{"compound": "α-quartz SiO2", "system": "Al_Si–C_Si, charge 0, C1 symmetry, local vibrational mode: the highest of 2, mainly a stretch of O-C", "method": "r2SCAN", "remark": "its lab check passed, but had no case like this", "harmonic wavenumber [cm-1]": 1635, "harmonic wavenumber (¹³C in place of ¹²C at the defect's C) [cm-1]": 1593, "harmonic wavenumber (¹⁸O in place of ¹⁶O at an O 1.24 Å from the defect's C) [cm-1]": 1609}
{"compound": "gaseous SnCl(OH)", "system": "name: chloro(hydroxo)tin", "method": "ωB97X-D3(BJ)", "harmonic wavenumber (mode 1 of 6 in ascending order) [cm-1]": 166, "harmonic wavenumber (mode 2 of 6 in ascending order) [cm-1]": 350, "harmonic wavenumber (mode 3 of 6 in ascending order) [cm-1]": 461, "harmonic wavenumber (mode 4 of 6 in ascending order) [cm-1]": 629, "harmonic wavenumber (mode 5 of 6 in ascending order) [cm-1]": 762, "harmonic wavenumber (mode 6 of 6 in ascending order) [cm-1]": 3870}
{"compound": "gaseous CoBr3⁻", "system": "quartet, anion of: cobalt tribromide", "method": "ωB97X-D3(BJ)", "harmonic wavenumber (mode 1 of 6 in ascending order) [cm-1]": 59, "harmonic wavenumber (mode 2 of 6 in ascending order) [cm-1]": 60, "harmonic wavenumber (mode 3 of 6 in ascending order) [cm-1]": 90, "harmonic wavenumber (mode 4 of 6 in ascending order) [cm-1]": 186, "harmonic wavenumber (mode 5 of 6 in ascending order) [cm-1]": 296, "harmonic wavenumber (mode 6 of 6 in ascending order) [cm-1]": 296}
{"compound": "InP", "system": "P_In, charge +2, Td symmetry, local vibrational mode: the 2nd highest of 2 found about its light atoms, mostly of atoms other than the defect's P, 3-fold degenerate, in a phonon gap", "method": "PBEsol at r2SCAN's lattice", "remark": "its lab check passed, but had no case like this; further local modes may be missing", "harmonic wavenumber (64-site cell, one k-point) [cm-1]": 250}
{"compound": "gaseous RuI3⁺", "system": "quintet, cation of: ruthenium triiodide", "method": "ωB97X-D3(BJ)", "remark": "a ground state's spin is unsure", "harmonic wavenumber (mode 1 of 6 in ascending order) [cm-1]": 10, "harmonic wavenumber (mode 2 of 6 in ascending order) [cm-1]": 38, "harmonic wavenumber (mode 3 of 6 in ascending order) [cm-1]": 56, "harmonic wavenumber (mode 4 of 6 in ascending order) [cm-1]": 197, "harmonic wavenumber (mode 5 of 6 in ascending order) [cm-1]": 301, "harmonic wavenumber (mode 6 of 6 in ascending order) [cm-1]": 331}
{"compound": "zinc-blende AlAs", "space_group": "F-43m", "system": "vacancy of As next to interstitial H, charge -2, Cs symmetry, local vibrational mode: the 2nd highest of 4, a bend or wag of H across its bonds to Al and Al", "method": "r2SCAN", "remark": "less sure, as it changed much in a smaller cell", "harmonic wavenumber [cm-1]": 457}
{"compound": "gaseous CuHF", "system": "name: fluorohydridocopper", "method": "ωB97X-D3(BJ)", "harmonic wavenumber (mode 1 of 4 in ascending order) [cm-1]": 474, "harmonic wavenumber (mode 2 of 4 in ascending order) [cm-1]": 478, "harmonic wavenumber (mode 3 of 4 in ascending order) [cm-1]": 634, "harmonic wavenumber (mode 4 of 4 in ascending order) [cm-1]": 2012}
{"compound": "otherwise H-covered Si(110)", "system": "band of the bend of SiH bonded to three Si (4 modes per cell) at the reacting site before the step Cl* + H* → HCl(g) (at two bonded surface atoms (Ge-Cl and Ge-H)), 1.3 nm² cell", "method": "r2SCAN+rVV10", "harmonic wavenumber (intensity-weighted mean) [cm-1]": 623, "harmonic wavenumber with D in place of H [cm-1]": 465}
{"compound": "hydroxylated (-111) surface of monoclinic HfO2 with 2.3 terminal OH/nm² and 2.3 bridging OH/nm²", "system": "band of the skeletal bend at Hf bonded to seven O (mixed with the Mo-C stretch of C bonded to Mo and O; one mode per cell) at the reacting site after the step Mo(CO)6 → Mo(CO)5* + CO, 1.3 nm² supercell", "method": "rev-vdW-DF2", "remark": "such values missed their lab check in r2SCAN+rVV10; the product may have lower forms", "harmonic wavenumber [cm-1]": 452}
{"compound": "rutile GeO2", "space_group": "P4_2/mnm", "system": "Ga_Ge–H_i, charge 0, C1 symmetry, local vibrational mode: the highest of 3, mainly a stretch of O-H", "method": "r2SCAN", "harmonic wavenumber [cm-1]": 3383, "harmonic wavenumber (D in place of the defect's H) [cm-1]": 2463, "harmonic wavenumber (¹⁸O in place of ¹⁶O at an O 0.98 Å from the defect's H) [cm-1]": 3373}
{"compound": "(0001) surface of GaN with three quarters of the outermost gallium atoms bonded to NH2 and the remainder to NH3", "system": "band of the symmetric N-H stretch of weakly hydrogen-bonded NH2 bonded to Ga (6 modes per cell), 1.0 nm² supercell", "method": "r2SCAN+rVV10", "remark": "the slab has an unscreened polarization field", "harmonic wavenumber (intensity-weighted mean) [cm-1]": 3440, "harmonic wavenumber with D in place of H [cm-1]": 2487}
{"compound": "theta-Al2O3", "system": "V_O–H_i, charge -1, at a 3-fold site of O, Cs symmetry, local vibrational mode: the 3rd highest of 3, a bend or wag of H across its bonds to Al and Al", "method": "r2SCAN", "harmonic wavenumber [cm-1]": 1183}
{"compound": "β-Si3N4(0001) with 6.0 NH2 and 6.0 NH per nm²", "system": "loss peak (mostly the N-H stretch of weakly hydrogen-bonded NH bonded to two Si) in the infrared difference spectrum (after less before, reacting groups only, field normal to the surface, 20 cm-1 line width) of the step N-H* + Si(nPr)Cl3 → N-Si(nPr)Cl2* + HCl, 1.5 nm² cell", "method": "r2SCAN+rVV10", "remark": "such values missed their lab check in r2SCAN+rVV10; the product may have lower forms", "harmonic wavenumber [cm-1]": 3395}
{"compound": "clean Ru(0001)", "system": "band of the symmetric C-H stretch of CH3 bonded to C (one mode per cell) at the reacting site before the step Et* + H* → C2H6 (earlier: C2H6 dissociates at a bond to H), 1.0 nm² supercell", "method": "rev-vdW-DF2", "remark": "such values missed their lab check in r2SCAN+rVV10", "harmonic wavenumber [cm-1]": 2917}
{"compound": "gaseous ZrI2⁻", "system": "doublet, anion of: zirconium diiodide", "method": "ωB97X-D3(BJ)", "remark": "a ground state's spin is unsure", "harmonic wavenumber (mode 1 of 4 in ascending order) [cm-1]": 33, "harmonic wavenumber (mode 2 of 4 in ascending order) [cm-1]": 35, "harmonic wavenumber (mode 3 of 4 in ascending order) [cm-1]": 140, "harmonic wavenumber (mode 4 of 4 in ascending order) [cm-1]": 246}
{"compound": "gaseous CoHCl⁻", "system": "triplet, anion of: chlorohydridocobalt", "method": "ωB97X-D3(BJ)", "harmonic wavenumber (mode 1 of 4 in ascending order) [cm-1]": 321, "harmonic wavenumber (mode 2 of 4 in ascending order) [cm-1]": 402, "harmonic wavenumber (mode 3 of 4 in ascending order) [cm-1]": 403, "harmonic wavenumber (mode 4 of 4 in ascending order) [cm-1]": 1609}
{"compound": "4H-SiC", "space_group": "P6_3mc", "system": "C_Si–C_Si, 4H polytype, charge +2, C1 symmetry, local vibrational mode: the 2nd highest of 4 found about its light atoms", "method": "PBEsol at r2SCAN's lattice", "remark": "the structure may be metastable in r2SCAN; the structure changed as it relaxed; further local modes may be missing; may lie within the host's longitudinal optical band", "harmonic wavenumber [cm-1]": 1018}
{"compound": "Ge(110) with each topmost Ge atom capped by a single H", "system": "band of the Ge-H stretch of GeH bonded to three Ge (12 modes per cell), 1.4 nm² supercell", "method": "PBEsol", "harmonic wavenumber (intensity-weighted mean) [cm-1]": 1995}
{"compound": "HfZrO4", "space_group": "Pc", "system": "Si_Hf–H_i, polar orthorhombic phase, Hf and Zr in alternate (001) planes, charge -1, C1 symmetry, local vibrational mode: the highest of 6, mainly a stretch of Si-H", "method": "HSE06 at r2SCAN's lattice", "harmonic wavenumber [cm-1]": 2719}
{"compound": "gaseous MoOF2⁺", "system": "doublet, cation of: difluorooxomolybdenum", "method": "ωB97X-D3(BJ)", "harmonic wavenumber (mode 1 of 6 in ascending order) [cm-1]": 150, "harmonic wavenumber (mode 2 of 6 in ascending order) [cm-1]": 223, "harmonic wavenumber (mode 3 of 6 in ascending order) [cm-1]": 280, "harmonic wavenumber (mode 4 of 6 in ascending order) [cm-1]": 779, "harmonic wavenumber (mode 5 of 6 in ascending order) [cm-1]": 816, "harmonic wavenumber (mode 6 of 6 in ascending order) [cm-1]": 1183}
{"compound": "AlN(10-10) passivated with one NH2 group on every outermost Al and one H atom on every outermost N", "system": "band of the antisymmetric Al-N stretch of NH bonded to three Al (mixed with the skeletal bend at NH bonded to three Al; skeletal bend at Al bonded to four N; 9 modes per cell), 0.9 nm² supercell", "method": "r2SCAN+rVV10", "harmonic wavenumber (intensity-weighted mean) [cm-1]": 656, "harmonic wavenumber with D in place of H [cm-1]": 617}
{"compound": "clean Si0.75Ge0.25(001)-2×1", "system": "gain peak (mostly the antisymmetric stretch of H bonded to two Si) in the infrared difference spectrum (after less before, reacting groups only, field normal to the surface, 20 cm-1 line width) of the step Si2H6(g) → Si2H5* + H* (at the two atoms of one dimer (bare Si and bare Si)), 2.4 nm² supercell", "method": "r2SCAN+rVV10", "remark": "the product may have lower forms", "harmonic wavenumber [cm-1]": 1777}
{"compound": "gaseous O3⁺", "system": "doublet, much stretched, cation of: ozone", "method": "ωB97X-D3(BJ)", "remark": "DFT may falsely share the charge between the ion's pieces", "harmonic wavenumber (mode 1 of 3 in ascending order) [cm-1]": 221, "harmonic wavenumber (mode 2 of 3 in ascending order) [cm-1]": 348, "harmonic wavenumber (mode 3 of 3 in ascending order) [cm-1]": 1812}
{"compound": "gaseous SbHCl2", "system": "name: dichlorohydridoantimony", "method": "ωB97X-D3(BJ)", "harmonic wavenumber (mode 1 of 6 in ascending order) [cm-1]": 129, "harmonic wavenumber (mode 2 of 6 in ascending order) [cm-1]": 377, "harmonic wavenumber (mode 3 of 6 in ascending order) [cm-1]": 392, "harmonic wavenumber (mode 4 of 6 in ascending order) [cm-1]": 656, "harmonic wavenumber (mode 5 of 6 in ascending order) [cm-1]": 663, "harmonic wavenumber (mode 6 of 6 in ascending order) [cm-1]": 2005}